Formula & Symmetry & System & Method & Remark & Result \\
\hline
SiH$_{3}$CH$_{3}$* dissociation to SiH$_{2}$CH$_{3}$* + H* on the (112) face of Si-terminated tetragonal WSi$_{2}$ carrying 4.0 N(CH$_{3}$)$_{2}$ per nm² & - & 1.24 nm² surface supercell & rev-vdW-DF2 & not checked against measurements & reaction energy (each species adsorbed separately) -0.56 eV \\
gas-phase dissociative electron attachment e⁻ + Se(OiPr)2 → Se(OiPr) + OiPr⁻ & - & - & ωB97M-V//ωB97X-D3(BJ) & not checked against measurements & thermochemical threshold energy at 0 K 0.72 eV \\
InGaZnO4 & P2/m & N on O's site next to N on O's site, Ga and Zn ordered in rows, charge -1, spin 1/2, on the O site with 2 Ga and 2 Zn at a mean 2.03 Å and the O site with 2 Ga and 2 Zn at a mean 2.03 Å, about C1 symmetry, nucleus: Ga with 4 O at 1.87 to 2.19 Å and 1 N at 1.91 Å, 1.91 Å from the atom with the most spin & PBEsol on HSE06 geometries & the isotropic part lacks core polarization & isotropic ⁶⁹Ga hyperfine coupling a -113 MHz; axial ⁶⁹Ga hyperfine coupling b (A∥ = a + 2b) 1.38 MHz \\
rhombohedral AlLaO$_{3}$ & R$\bar{3}$c & $\mathrm{Pd_{i}}$ & HSE06 & a lower state may be missing; this method missed its lab check on levels & emission width at 300 K (electron capture at charge +2) 0.84 eV \\